{"compound": "CeIn3", "space_group": "Pm-3m", "method": "LAK", "spin moment of Ce [μB]": 1.07, "expt.": "ordered moment = 0.65 μB (AuCu3 type, for Ce)"}
{"compound": "Tl2CeP2S7", "space_group": "P21/c", "method": "DFT (PBEsol)", "spin moment of Ce [μB]": 0.91}
{"compound": "CeWO4Cl", "space_group": "Pc", "method": "MS2", "spin moment of Ce [μB]": 0.94}
{"compound": "CeRu4Sb12", "space_group": "Im-3", "method": "RPBE", "spin moment of Ce [μB]": 0.77}
{"compound": "CeSn3", "space_group": "Pm-3m", "method": "B3LYP", "spin moment of Ce [μB]": 1.02}
{"compound": "CePO4", "space_group": "P21/c", "method": "B3LYP", "spin moment of Ce [μB]": 0.95}
{"compound": "CeRu2Si2", "space_group": "I4/mmm", "method": "AM05", "spin moment of Ce [μB]": 0.00}
{"compound": "CsCeCdSe3", "space_group": "Cmcm", "method": "vdW-DF-cx", "spin moment of Ce [μB]": 0.98}